Simulation summary

[r2SCAN with HSE06 band edges] GaAl3N4 (Pm), Fe on Ga's site: zero-phonon line (ZPL) for hole capture at q = -1 = 3.65 eV, lattice relaxation energy for hole capture by the -1 charge state = 0.57 eV, average phonon energy ⟨ħω⟩ for hole trapping at a defect of charge -1 = 83 meV, lower bound on the electron–phonon coupling strength (Huang–Rhys S) for hole capture at defect charge -1 = 6.8, ΔE_b (classical, nonradiative hole capture, q = -1) = 4.18 eV, photoluminescence peak energy for radiative recombination of a valence-band hole with the defect in charge state -1 = 3.08 eV